According to HSE06, rhombohedral ordered Zn0.2Cd0.8S0.4Se0.6 (#160) ((0001) plane strained biaxially by +1%) (remark: without LO-TO splitting) has a highest phonon wavenumber at q = 0 (without LO–TO splitting) of 293 cm^-1. According to LDA, CaMgSe2 (R-3m) (remark: without LO-TO splitting) has a highest phonon wavenumber at q = 0 (without LO–TO splitting) of 291 cm^-1. At the HSE06 level, tetragonal silver tin antimonide (Ag4SnSb) (#123) ((110) plane strained biaxially by +1.5%) (remark: doubtful: the k-mesh, or the interpolation on it, may be too coarse; without LO-TO splitting) shows a highest phonon wavenumber at q = 0 (without LO–TO splitting) of 138 cm^-1. According to HSE06, CaPb3Se4 (Cmmm) (remark: without LO-TO splitting) has a highest phonon wavenumber at q = 0 (without LO–TO splitting) of 176 cm^-1. According to r²SCAN, monoclinic Cd4Mg2TeSSe4 (#12) ((001) plane strained biaxially by -2.25%) (remark: without LO-TO splitting) has a highest phonon wavenumber at q = 0 (without LO–TO splitting) of 239 cm^-1. At the CHGNet 0.3.0 (machine-learned potential) level, SrNiSi (P4/nmm) (+0.5% biaxial strain in the (001) plane) (remark: doubtful: it relaxed to a cell whose proportions differ from the given one's by over 8%; without LO-TO splitting) shows a highest phonon wavenumber at q = 0 (without LO–TO splitting) of 262 cm^-1. According to PET-MAD-S 1.6 (machine-learned potential), monoclinic Cu2Ba2STeSe (#8) (remark: without LO-TO splitting) has a highest phonon wavenumber at q = 0 (without LO–TO splitting) of 264 cm^-1. At the PBEsol level, AlBP2 (P3m1) (+0.5% uniaxial strain along [1-100]) (remark: without LO-TO splitting) shows a highest phonon wavenumber at q = 0 (without LO–TO splitting) of 694 cm^-1. According to rVV10, Sn3Se4Te2 (P-3m1) (remark: without LO-TO splitting) has a highest phonon wavenumber at q = 0 (without LO–TO splitting) of 205 cm^-1. According to r²SCAN, tetragonal cesium zinc fluoride (Cs2ZnF5) (#123) ((001) plane strained biaxially by -2%) (remark: without LO-TO splitting) has a highest phonon wavenumber at q = 0 (without LO–TO splitting) of 483 cm^-1. According to r²SCAN, SrBaAgBi (F-43m) (remark: without LO-TO splitting) has a highest phonon wavenumber at q = 0 (without LO–TO splitting) of 98 cm^-1. At the PBEsol level, trigonal ordered HgSi0.25Ge0.75Te (#156) ((0001) plane strained biaxially by -0.75%) (remark: without LO-TO splitting) shows a highest phonon wavenumber at q = 0 (without LO–TO splitting) of 230 cm^-1.